| compound | space group | case | theory | remark | N height above the topmost atom of the film [Å] | shortest N–Si adsorbate–substrate distance [Å] |
|---|---|---|---|---|---|---|
| cubic cobalt disilicide | No. 225 | isolated 1.13 nm thick (110) slab, slab of 6 atomic layers, ordered N adlayer (5 atoms/nm²) on the top surface | DFT-r2SCAN | the adsorbed layer is unstable against desorbing as molecules | 0.85 | 1.66 |